Computed values

formula	system	functional	remark	quadrupole coupling C_Q of ¹⁷O [MHz]
low-density amorphous InGaZnO4 (4.75 g/cm³)	O atom (bonded to 1 In, 1 Ga and 1 Zn; 2.58 Å from the defect) at interstitial H (charge -1; as a hydroxyl; nearest metals Zn at 2.5 Å, In at 2.6 Å, Zn at 2.6 Å, In at 3.0 Å and Zn at 3.0 Å)	LAK on r2SCAN geometries	such values missed their lab check; a learned potential made the glass; it may ionize in a larger cell; metals trap two of the electrons, and in HSE06 such forms are almost never as stable as charge +1	4.27